Simulation summary

Q: What does r²SCAN + T-matrix and Boltzmann transport give for Sb on Si's site in 3C-SiC (F-43m) (charge +1, no free-carrier scattering, 1e20 defects/cm³) (remark: this method missed its lab check on dopants that give free carriers)?
A: The mean phonon-defect scattering rate at 2 THz (mass perturbation only) is 0.96 ns⁻¹, the mean phonon-defect scattering rate at 3 THz (mass perturbation only) is 7.8 ns⁻¹, the mean phonon-defect scattering rate at 4 THz (mass perturbation only) is 59 ns⁻¹, the mean phonon-defect scattering rate at 6 THz (mass perturbation only) is 310 ns⁻¹, the mean phonon-defect scattering rate at 8 THz (mass perturbation only) is 80 ns⁻¹ and the mean phonon-defect scattering rate at 12 THz (mass perturbation only) is 59 ns⁻¹.